Calculated properties

GW (G0W0 from PBEsol) gives tetragonal ordered Zr0.5Hf0.5O2 (P-4m2) (with the lattice vectors of ZrTiO4) a theoretical band gap Eg of 6.0 eV.
GGA-PBEsol predicts that YH2F (P4/mmm) has a theoretical band gap Eg of 2.3 eV.